Compound & Space group & Case & Method & Remark & r²SCAN ΔE_ads(F) [eV] \\
\hline
zirconium niobium carbide Zr2Nb2C3 & R-3m, no. 166 & (10-17) slab, slab: large & DFT-r2SCAN & - & -2.624 \\
hafnium germanide Hf2Ge & I4/mcm, no. 140 & - & DFT-r2SCAN & −2.72 eV on another face & -3.206 \\
Sm-Fe-Ga compound SmFe6Ga6 & Immm, no. 71 & (010) slab & DFT-r2SCAN & - & -1.694 \\
YRu2 & P63/mmc & (10-10) surface & DFT-r2SCAN & - & -2.908 \\
hafnium zirconium germanide Hf3Zr2Ge3 & Cmcm, no. 63 & slab: large & DFT-r2SCAN & −3.33 eV and −3.32 eV on other faces & -3.092 \\
hafnium titanium arsenide HfTiAs & I4/mmm, no. 139 & (112) slab, slab: large & DFT-r2SCAN & - & -3.068 \\
zirconium titanium germanide Zr3Ti2Ge3 & P63/mcm, no. 193 & (0001) slab & DFT-r2SCAN & - & -3.223 \\
Ta-Sn compound TaSn2 & Fddd, no. 70 & (011) slab & DFT-r2SCAN & - & -1.948 \\